Ta2VW3 [P4/mmm] by PET-OMat-S (machine-learned potential) => lowest q = 0 optical phonon frequency ν_opt (minus sign if imaginary) 63.93 cm-1
Ta2WMo6 [C2/m] by DFT-PBEsol => lowest q = 0 optical phonon frequency ν_opt (minus sign if imaginary) 140.4 cm-1
CdZn2STe2 [I-4m2] by PET-OMAD-S (machine-learned potential) => lowest q = 0 optical phonon frequency ν_opt (minus sign if imaginary) 36.82 cm-1
ScPt5Zn4 [P4/mmm] by PET-OMat-S (machine-learned potential) => lowest q = 0 optical phonon frequency ν_opt (minus sign if imaginary) 42.15 cm-1
CsRhSe2 [P-3m1] by DFT-PBEsol => lowest q = 0 optical phonon frequency ν_opt (minus sign if imaginary) 55.19 cm-1
Zr4N3 [I4/mmm] by DFT-PBEsol => lowest q = 0 optical phonon frequency ν_opt (minus sign if imaginary) 179.3 cm-1
Ag3Al5 [Cm] by EAM (force field) => lowest q = 0 optical phonon frequency ν_opt (minus sign if imaginary) 60.51 cm-1
CoPdNi2 [P3m1] by MACE-MPA-0 (machine-learned potential) => lowest q = 0 optical phonon frequency ν_opt (minus sign if imaginary) 88.32 cm-1
Au3Ag7 [C2/m] by MACE-MPA-0 (machine-learned potential) => lowest q = 0 optical phonon frequency ν_opt (minus sign if imaginary) 49.46 cm-1
KGaH2 [Cmcm] by PET-OMat-S (machine-learned potential) => lowest q = 0 optical phonon frequency ν_opt (minus sign if imaginary) 72.32 cm-1
Ge2Bi2Se5 [Cm] by PET-OMAD-S (machine-learned potential) => lowest q = 0 optical phonon frequency ν_opt (minus sign if imaginary) -72.21 cm-1
HfAuAl [P-62m] by MACE-MPA-0 (machine-learned potential) => lowest q = 0 optical phonon frequency ν_opt (minus sign if imaginary) 61.44 cm-1
CsCo2P2 [I4/mmm] by MACE-MPA-0 (machine-learned potential) => lowest q = 0 optical phonon frequency ν_opt (minus sign if imaginary) 35.11 cm-1
Ag6Al [R-3] by MACE-MPA-0 (machine-learned potential) => lowest q = 0 optical phonon frequency ν_opt (minus sign if imaginary) 71.26 cm-1
InGa3PSb3 [P1] by PET-OMAD-S (machine-learned potential) => lowest q = 0 optical phonon frequency ν_opt (minus sign if imaginary) 35.50 cm-1
Zr4IrPt [P4/mcc] by DFT-PBEsol => lowest q = 0 optical phonon frequency ν_opt (minus sign if imaginary) 61.03 cm-1
Ta2W2C3Si [C2/m] by PET-MAD-S 1.6 (machine-learned potential) => lowest q = 0 optical phonon frequency ν_opt (minus sign if imaginary) 30.02 cm-1
Co2PtNi4 [Imm2] by DFT-PBEsol => lowest q = 0 optical phonon frequency ν_opt (minus sign if imaginary) 82.67 cm-1
CoPtCu [I4mm] by PET-OMat-S (machine-learned potential) => lowest q = 0 optical phonon frequency ν_opt (minus sign if imaginary) 132.3 cm-1
Sc2SnN [R-3m] by DFT-PBEsol => lowest q = 0 optical phonon frequency ν_opt (minus sign if imaginary) 98.26 cm-1
CaMg5Ga2 [Immm] by DFT-PBEsol => lowest q = 0 optical phonon frequency ν_opt (minus sign if imaginary) 92.50 cm-1
Mo5Ag [C2/m] by PET-MAD-S 1.6 (machine-learned potential) => lowest q = 0 optical phonon frequency ν_opt (minus sign if imaginary) 120.6 cm-1
Pt2Ni3B2 [C2/m] by DFT-PBEsol => lowest q = 0 optical phonon frequency ν_opt (minus sign if imaginary) 99.37 cm-1
BaPdSbO6 [P312] by MACE-MPA-0 (machine-learned potential) => lowest q = 0 optical phonon frequency ν_opt (minus sign if imaginary) 81.75 cm-1